Task: estimate the SCAN+rVV10 result for Cu2SiGeAs2S2 (R3m) (periodic 1/1 multilayer) (remark: doubtful: it includes the strain energy of another functional's geometry).
Answer: formation energy -0.31 eV/atom

Task: estimate the PET-OMat-S (machine-learned potential) result for MgZrCo2Ni2 (Imm2) (periodic 1/1 multilayer).
Answer: formation energy -0.31 eV/atom

Q: What does rMS-RPBEl give for Mo2SiP (P21/c) (periodic 2/2 multilayer) (remark: doubtful: it includes the strain energy of another functional's geometry)?
A: The formation energy is -0.37 eV/atom.

Q: What does SOGGA11 give for Pd4Ag2ZnHg (Pmmm) (periodic 3/3 multilayer)?
A: The formation energy is -0.24 eV/atom.

Q: What does rev-vdW-DF2 give for Rh3Mg2In (P4/mmm) (remark: doubtful: it includes the strain energy of another functional's geometry)?
A: The formation energy is -0.47 eV/atom.

Task: estimate the HSE06 result for Cs2BaSrSb2 (Pccm) (1 + 1 superlattice).
Answer: formation energy -0.90 eV/atom

Task: estimate the r2SCAN result for YGa2Sb (P4/mmm).
Answer: formation energy -0.52 eV/atom

Q: What does HSE06 give for Ta5V5Ru2 (Pmma) (periodic 2/2 multilayer)?
A: The formation energy is -0.22 eV/atom.

Task: estimate the rSCAN result for Hf2Rh3 (I4/mmm) (remark: doubtful: it includes the strain energy of another functional's geometry).
Answer: formation energy -0.87 eV/atom

Q: What does LAK give for YScAu2Cd2 (P4/mmm) (periodic 1/1 multilayer) (remark: doubtful: it includes the strain energy of another functional's geometry)?
A: The formation energy is -0.49 eV/atom.

Q: What does r2SCAN give for HfBiSb (P4/nmm) (periodic 1/1 multilayer)?
A: The formation energy is -0.19 eV/atom.

Q: What does HSE06 give for RbHTe (P21/m)?
A: The formation energy is -0.60 eV/atom.

Task: estimate the PBEsol result for BaSrAg4Al2 (Amm2) (periodic 1/1 multilayer).
Answer: formation energy -0.21 eV/atom

Q: What does AM05 give for TiPdSi (Pnma) (remark: doubtful: it includes the strain energy of another functional's geometry)?
A: The formation energy is -0.94 eV/atom.

Q: What does r2SCAN give for Hf2C (Fd-3m)?
A: The formation energy is -0.83 eV/atom.

Q: What does PBEsol+D3(BJ)-ATM give for Nb2C (P-3m1)?
A: The formation energy is -0.54 eV/atom.
When Nb2C (phase not stated) is measured, the formation enthalpy is -195 kJ/mol, or -0.6737 eV/atom (298 K).